First-principles data

According to r²SCAN with a full core hole, an O atom (of a hydroxyl; neighbours Zn at 1.97 Å (which has 4 O), Zn at 2.06 Å (4 O), Zn at 2.46 Å (5 O); H at 1.024 Å; 1.02 Å from the defect) at interstitial H (charge +1; as a hydroxyl; nearest metals Zn at 2.2 Å, Zn at 2.3 Å, In at 2.4 Å, Zn at 2.8 Å and In at 2.9 Å) in amorphous indium zinc oxide with an atomic In:Zn ratio of 1:1 (broadening width 1 eV, energies corrected to reproduce the experimental peak in ZnO) (remark: not checked against measurements; a learned potential made the glass) has a σ$_{peak}$ (O K-edge absorption, 1st of 4 peaks) of 0.82 Mb, an O K-edge absorption cross section at the 2nd of 4 peaks of 0.86 Mb, a photoabsorption cross-section σ at the 3rd of 4 O K-edge peaks of 1.54 Mb and a cross section at the 4th of 4 maxima in the O K-edge XANES of 0.36 Mb.
At the B2GP-PLYP-D3(BJ)//ωB97X-D3(BJ) level, gaseous Ru(PF3)4 (name: tetrakis(trifluorophosphine)ruthenium) (remark: not checked against measurements) shows an ionisation energy (vertical) of 8.83 eV, a first adiabatic ionization energy of 7.82 eV, a VEA of 1.99 eV, an adiabatic electron affinity EA_ad of 3.00 eV and an E(neutral) − E(anion) at the anion's equilibrium geometry of 4.12 eV.
According to a mean-field microkinetic model on RPBE//rev-vdW-DF2 (worse than guessing on published processes), thermal ALD cycle [RhCl(CO)$_{2}$]2/purge/CH$_{3}$CH(CH$_{3}$)OH/purge for Rh growth on Rh(111) (doses: 10 Pa for 2 s then 100 Pa for 10 s, with 5 s purges) (remark: this model missed its lab check; the model has no sink for the precursor's carbon, so any that stays limits growth; no growth of Rh; that may be false, as this functional puts deposition too far uphill) has a net Rh atom uptake per ALD cycle at 100 °C of 0.0059 atoms/nm².
At the HSE06-D3(BJ)//r²SCAN+rVV10 level, the reaction MoCl5 → MoCl4* + Cl* at a full inhibitor layer of 1,3-diisopropylimidazol-2-ylidene (bound by IiPr → IiPr*; 0.9 per nm²) on a-Al$_{2}$O$_{3}$ slab with 7.2 surface OH per nm² (supercell area of 1.11 nm²) (remark: not checked against measurements; a product has no bond to the surface, and might desorb; a surface atom is drawn up, over an unknown barrier; one patch of a glass that a learned potential made; the slab has a lower form) shows a reaction energy with the products still adsorbed, referenced to the separated reactants of -2.70 eV.